First-principles data

compound; case; theory; net spin within the atom's Voronoi cell [electrons]
elemental silicon-I; Ga-Fe pair (Ga_Si–Feᵢ), charge 0, spin 3/2, about C3v symmetry, nucleus: Si with 4 Si at 2.35 to 2.39 Å and 1 Fe at 2.79 Å, 2.79 Å from the atom with the most spin, mean of 3 alike; DD-PBE0 on HSE06 geometries; -0.015